Simulation summary

Compound & Symmetry & System & Functional & Result & observed \\
\hline
corundum-type In$_{2}$O$_{3}$ & - & +2% biaxial strain in the (0001) plane & PBE & cell length a 5.692 Å; c 14.48 Å; ρ$_{calc}$ 6.806 g/cm^3; mean nearest-neighbour (NN) spacing 2.180 Å; min. In–1NN distance 2.180 Å; d$_{max}$ from In to its first coordination shell 2.306 Å & unstrained In2O3 (hexagonal, R-3c): density = 7.311 g/cm³; unstrained In2O3 (α, corundum, R-3c): a = 5.487, c = 14.51 Å \\
KLaSn2O6 & P4/mmm & at 10 GPa & PBE & volumetric strain -5.894 % & - \\
Pt$_{2}$Pd$_{3}$Ge$_{2}$Sn$_{3}$ & P3m1 & at 4 GPa & r2SCAN & DOS within ~0.2 eV of E$_{F}$ 0.438 states/eV per atom & - \\
Sr$_{2}$PbZrO$_{6}$ & Fm-3m & - & LDA & volume per atom 14.4 A^3/atom & - \\